DFT results

Crystal; Symmetry; System; Theory; Result
HfNbAlC; P-3m1; N incorporated on the C sublattice (next to 6 Hf), 1 in 8; DFT-PBE; N(E) within ~0.4 eV of EF 0.341 states/eV per atom
(010)-oriented M'-type YTaO₄ surface; -; 10.8 Å film; vdW-DF2; electron affinity 3.7 eV
MgZn5S3Te3; P31m; -; DFT (r2SCAN); "mh* (harmonic average over directions) 0.353 mₑ; frequency of the highest optical mode at Γ in the computed cell 367.8 1/cm; E_mix (ref. Mg₂STe and Zn₂STe, both P3m1) 36.72 meV atom⁻¹"
Mg₂TiGeO₆; R3; neutral Ge vacancy, 40-atom cell; DFT (LDA); "average outward relaxation of the first-neighbor shell around the defect 0.239 Å; maximum change in position of a host atom 0.304 Å"
NbSSe; P-6m2; neutral Nb vacancy (site 3 of 3), 36-atom cell; PBE+D3(BJ); N(E) within ~0.4 eV of EF 0.698 states/eV per atom
(10-10)-oriented HfZr₂CN₂ surface; P-3m1; 5.6 Å film; DFT (r2SCAN); WF 3.5 eV
In₁₀AlGaTe₁₂; -; free-standing 2D crystal; AM05; theoretical bandgap 1.5 eV
Ti₄NbAl₂C₃; R3m; -; PET-MAD-S 1.6 (machine-learned potential); bulk modulus 157 GPa
Ge₅Si; I-4m2; -; SevenNet-l3i5 (machine-learned potential); average volume per atom 23 Å^3/atom
(010)-oriented CuGaSSe surface; Cc; 7.7 Å film; DFT-PBE; ionization potential 5.2 eV
InGaAsSb; P3m1; -; PBE+D3; N(E) within ~0.2 eV of EF 0.114 states/eV per atom
(010)-oriented In₂AlN₃ surface; Imm2; 20.3 Å film; PET-OMat-S (machine-learned potential); specific surface energy 1.5 J m⁻²